According to HSE06 hybrid DFT, the vacancy-fluorine pair (V_{O}–F_{O}) in baddeleyite-type HfO2 (O sites with 3 Hf ligands, mean bond length 2.08 Å, and 3 Hf ligands, mean bond length 2.08 Å, net spin moment 1 μB when the charge is +2 and 0 μB when it is +1, metastable geometry at charge +1) (remark: the pair isn't bound at some charges) has a total mass-weighted distortion ΔQ (+2/+1) of 3.43 amu^½ Å and a max. atomic displacement, +2/+1 of 0.17 Å.
At the r2SCAN meta-GGA level, gallium substituting for silicon (Ga_{Si}) in beta-Si3N4 (P63/m, no. 176) (μ_tot(q = 0) = 1 μB, μ_tot(q = -1) = 0 μB) shows a total mass-weighted distortion ΔQ (0/-1) of 0.87 amu^½ Å and a max. atomic displacement, 0/-1 of 0.07 Å.
At the DD-r2SCAN level, a vacancy on the nitrogen sublattice (V_{N}) in wurtzite GaN (μ_tot(q = +1) = 0 μB, μ_tot(q = 0) = 1 μB) shows a total mass-weighted distortion ΔQ (+1/0) of 2.97 amu^½ Å and a max. atomic displacement, +1/0 of 0.16 Å.
According to DD-r2SCAN, interstitial Ti in diamond cubic Si (Fd-3m) (net spin 2 μB at charge +2 and 3 μB at charge +1) (remark: this level is far from its measurements) has a total mass-weighted distortion ΔQ (+2/+1) of 0.82 amu^½ Å and a max. atomic displacement, +2/+1 of 0.06 Å.
At the HSE06 hybrid DFT level, phosphorus substituting for oxygen (P_{O}) in InGaZnO4 (P2/m, no. 10) (cation-ordered structure, O site coordinated by 3 In + 1 Zn (mean distance 2.12 Å), total magnetic moment 1 μB for q = +4 and 0 μB for q = +3) (remark: it has rearranged away from the named sites; one charge is never the lowest (negative U); an unsure charge correction) shows a total mass-weighted distortion ΔQ (+4/+3) of 7.57 amu^½ Å and a max. atomic displacement, +4/+3 of 0.85 Å.
At the HSE06 hybrid DFT level, osmium substituting for silicon (Os_{Si}) in alpha-quartz SiO2 (μ_tot(q = +2) = 2 μB, μ_tot(q = +1) = 1 μB) (remark: the spin is unsure) shows a total mass-weighted distortion ΔQ (+2/+1) of 3.41 amu^½ Å and a max. atomic displacement, +2/+1 of 0.37 Å.
At the HSE06 hybrid DFT level, a silicon–carbon divacancy (V_{Si}–V_{C}) in 4H-SiC (hk configuration, C(h) and Si(k) sites, total magnetic moment 0 μ_B for q = -2 and 1 μ_B for q = -3) shows a total mass-weighted distortion ΔQ (-2/-3) of 1.62 amu^½ Å and a max. atomic displacement, -2/-3 of 0.18 Å.
At the r2SCAN meta-GGA level, Sb on Al's site in alpha-Al2O3 (R-3c) (net spin 1 μB at charge +1 and 0 μB at charge 0) (remark: one charge is never the lowest (negative U)) shows a total mass-weighted distortion ΔQ (+1/0) of 2.02 amu^½ Å and a max. atomic displacement, +1/0 of 0.14 Å.